Simulation summary

AgBiO3 [R-3], -2.4% biaxial strain in the (0001) plane, other dimensions held by DFT-PBEsol → energy relative to the unstrained cell 17.27 meV/atom, mean in-plane stress, positive in tension -8.034 GPa
trigonal Cs2AgGaCl6 [#164], +1.6% uniaxial strain along [0001] by DFT-PBE → energy relative to the unstrained cell 0.507 meV/atom, uniaxial stress, positive in tension 0.462 GPa
TiMo3S4Se4 [Pmm2], +3% biaxial strain in the (010) plane, other dimensions held by DFT (LDA) → energy relative to the unstrained cell 24.08 meV/atom, mean in-plane stress, positive in tension 6.668 GPa
cristobalite-type boron phosphate [#82], +0.5% uniaxial strain along [100] by PBE+D3(BJ) → energy relative to the unstrained cell 0.088 meV/atom, uniaxial stress, positive in tension 0.547 GPa
Mg3PAs [Pmm2], +3% biaxial strain in the (010) plane, other dimensions held by DFT-PBEsol → energy relative to the unstrained cell 14.29 meV/atom, mean in-plane stress, positive in tension 3.162 GPa
trigonal In6As5Sb [#156], -4.5% biaxial strain in the (11-20) plane by DFT-PBEsol → energy relative to the unstrained cell 37.48 meV/atom, mean in-plane stress, positive in tension -4.631 GPa
monoclinic InGa3Al2N6 [#8], +1% biaxial strain in the (001) plane, other dimensions held by PET-MAD-S 1.6 (machine-learned potential) → energy relative to the unstrained cell 3.102 meV/atom, mean in-plane stress, positive in tension 4.189 GPa
Zn2SeTe [P-4m2], +0.5% biaxial strain in the (100) plane by RPBE → energy relative to the unstrained cell 0.227 meV/atom, mean in-plane stress, positive in tension 0.445 GPa
tetragonal Sr2TiSnO6 [#87], +2% uniaxial strain along [001] by PET-OMAD-S (machine-learned potential) → energy relative to the unstrained cell 3.517 meV/atom, uniaxial stress, positive in tension 4.432 GPa
Hf3Nb2Cr3N8 [Pm], +3% biaxial strain in the (100) plane by CHGNet 0.3.0 (machine-learned potential) → energy relative to the unstrained cell 9.433 meV/atom, mean in-plane stress, positive in tension 4.500 GPa
tetragonal SnPbO2 [#99], -3% biaxial strain in the (001) plane by PBE+D3(BJ) → energy relative to the unstrained cell 16.57 meV/atom, mean in-plane stress, positive in tension -4.790 GPa
rhombohedral Y3Sc3InN7 [#160], +1.5% biaxial strain in the (0001) plane, other dimensions held by DFT-PBEsol → energy relative to the unstrained cell 7.822 meV/atom, mean in-plane stress, positive in tension 6.551 GPa